(110)-oriented molybdenum with 7.2 × 10¹⁴ bromine atoms/cm² added to its bare surface, recoil ejection of Br from the surface, primary knock-on atom Br in the topmost position, 3 Br–Mo bonds to the slab, directed along the normal toward vacuum, 0.84 nm² cell, 0 K
functional: r2SCAN molecular dynamics
remark: this method missed its lab check on differences between elements' cohesive energies; the fragment may still share charge with the slab where its flight was stopped; from the kinematics of one elastic head-on hit from behind, so not a sputtering threshold
He ion energy required to give the threshold recoil in a head-on elastic collision: 21.9 eV
Ne ion energy required to give the threshold recoil in a head-on elastic collision: 6.18 eV
Ar ion energy required to give the threshold recoil in a head-on elastic collision: 4.48 eV
Kr ion energy required to give the threshold recoil in a head-on elastic collision: 3.98 eV
Xe ion energy required to give the threshold recoil in a head-on elastic collision: 4.23 eV
electron energy E_e required to produce the threshold recoil in a head-on elastic collision: 129 keV

monoclinic ZrO2, substitutional N on the O site neighboring substitutional Ta on the Zr site (NO–TaZr), charge +1, spin 1/2, on the O site with 3 Zr at a mean 2.09 Å, about C1 symmetry, nucleus: Ta with 6 O at 1.93 to 2.20 Å and 1 N at 2.03 Å, part of the defect, 2.03 Å from the atom with the most spin
functional: PBEsol on HSE06 geometries
remark: this charge is never the stable one
∫(ρ↑ − ρ↓) dV over the atom's Voronoi cell: -0.011 electrons

diamond cubic Si (Fd-3m), Ga on Si's site next to interstitial Cr, charge +1, spin 2, about Cs symmetry, nucleus: Si with 4 Si at 2.33 to 2.42 Å and 1 Cr at 2.52 Å, 2.52 Å from the atom with the most spin, mean of 2 alike
functional: DD-PBE0 on HSE06 geometries
∫(ρ↑ − ρ↓) dV over the atom's Voronoi cell: 0.073 electrons

gas-phase dissociation MnCp(CO)2(NH3)⁺ → Mn(CO)2(NH3)⁺ + Cp
functional: ωB97M-V//ωB97X-D3(BJ)
remark: not checked against measurements; the double hybrid and the other functionals disagree
0 K dissociation energy: 3.12 eV